Compound, Case, Theory, Remark, C_Q(⁶⁷Zn) [MHz], Quadrupolar asymmetry parameter η_Q
amorphous indium gallium zinc oxide with an atomic ratio of In:Ga:Zn = 5:1:3, "Zn atom (bonded to 4 O; 3.97 Å from the defect) at interstitial H (charge -1; as H on metal; nearest metals Zn at 1.7 Å, Zn at 1.9 Å, In at 2.3 Å, Ga at 2.4 Å and Zn at 3.1 Å)", r2SCAN, such values missed their lab check; a learned potential made the glass; usually not the lowest form at this charge, 29.5, 0.80